DFT results

Within rev-vdW-DF2, an adatom of Au on free-standing monolayer WSe2 (2H) under 2% biaxial compression (remark: its spin or shape changed in this method; not checked against measurements) is found to have an E_f(q = 0), μ_Au = μ(fcc Au) of 2.51 eV.